With HSE06 on r2SCAN geometries, we obtain for an O atom (bonded to 1 In, 1 Ga and 2 Zn; 3.20 Å from the defect) at an O vacancy holding two H (charge 0; as two H on metals; the missing O was bonded to 3 In and 1 Ga; nearest metals Ga at 1.7 Å, In at 2.1 Å, In at 2.3 Å, In at 2.6 Å and Zn at 3.4 Å) in InGaZnO4 with an amorphous structure (remark: such values missed their lab check; a learned potential made the glass) a nuclear quadrupole coupling constant C_Q of ¹⁷O of -3.11 MHz.